Calculated properties

r2SCAN on r2SCAN+rVV10 geometries predicts that a C atom (in a molecule with no bond to the surface; bonded to O and Co; one of 2 alike) of intact adsorbed CoCp(CO)2 on (0001)-oriented α-Al₂O₃ with its surface hydroxylated to 15.3 bridging OH per nm² (coverage 0.73 per nm²) has a ground-state partial charge on C from Bader analysis of 0.95 e. r2SCAN on r2SCAN+rVV10 geometries predicts that a C atom (in C10H15Sr; bonded to 3 H and C; one of 5 alike) of reacted Sr(C5Me5)2 (split into C10H15Sr (on O) and C10H16 (with H from the slab, with no bond to the surface)) on α-cristobalite SiO₂ (101) with silanol number α_OH = 4.9 nm⁻² (single silanols) (coverage 0.61 per nm²) (remark: other products may be lower) has a ground-state partial charge on C from Bader analysis of 0.02 e, a QTAIM charge of C in the presence of the core hole, including the hole's charge of -1.11 e, a ΔN_Bader of the adsorbate (core-hole state minus ground state, overestimates charge transfer) of 0.05 and a range (max − min) of C 1s shifts over like atoms in the initial-state approximation of 0.26 eV. r2SCAN on r2SCAN+rVV10 geometries predicts that a C atom (in CO; bonded to O, and to N and Si of the surface) of reacted Mo(CO)6 (split into C5MoO5 (on N and Si) and CO (on N and Si)) on bare β-Si3N4(0001) (coverage 0.67 per nm²) (remark: the surface is metastable, as it has a lower form; other products may be lower; less sure, as electrons probably drifted into a level that the hole pulls down) has a QTAIM charge of C in the presence of the core hole, including the hole's charge of 0.06 e and a ΔN_Bader of the adsorbate (core-hole state minus ground state, overestimates charge transfer) of 0.96. r2SCAN on r2SCAN+rVV10 geometries predicts that a C atom (in C5H7O2; bonded to O and 2 C; one of 2 alike) of reacted acetylacetone (enol) (split into C5H7O2 (on Hf) and H (on O)) on bare a-HfO₂ (coverage 0.84 per nm²) (remark: one small patch, and a learned potential made the glass; other products may be lower; less sure, as electrons probably drifted into a level that the hole pulls down) has a QTAIM charge of C in the presence of the core hole, including the hole's charge of -0.39 e and a ΔN_Bader of the adsorbate (core-hole state minus ground state, overestimates charge transfer) of 0.22. r2SCAN on r2SCAN+rVV10 geometries gives a C atom (in C2H5Zn; bonded to 3 H and C) of the adsorbed product of the step ZnEt2 → ZnEt* + Et* on W(110), with half a layer of O in threefold hollows (2×1) (coverage 0.88 per nm²) (remark: the product may have lower forms) a ground-state partial charge on C from Bader analysis of 0.01 e, a QTAIM charge of C in the presence of the core hole, including the hole's charge of -1.09 e and a ΔN_Bader of the adsorbate (core-hole state minus ground state, overestimates charge transfer) of 0.48. DFT-r2SCAN gives As replacing Si next to F replacing C in 4H-silicon carbide in No. 186 (4H polytype, charge 0, on the Si site with 4 C at 1.89 to 1.90 Å and the C site with 4 Si at 1.89 Å) a q_Bader(C) averaged over 2 atoms 3.7 Å from the defect center of -2.74 e and a Bader charge on a single Si atom at 4.1 Å from the defect centre of 2.74 e. r2SCAN on r2SCAN+rVV10 geometries predicts that a C atom (in C5H7O2; bonded to 3 H and C; one of 2 alike) of reacted acetylacetone (enol) (split into C5H7O2 (on Zr) and H (on O)) on bare monoclinic ZrO2(001) (coverage 0.93 per nm²) (remark: the surface is metastable, as it has a lower form; other products may be lower) has a ground-state partial charge on C from Bader analysis of -0.07 e, a QTAIM charge of C in the presence of the core hole, including the hole's charge of -1.18 e, a ΔN_Bader of the adsorbate (core-hole state minus ground state, overestimates charge transfer) of 0.13 and a range (max − min) of C 1s shifts over like atoms in the initial-state approximation of 0.17 eV.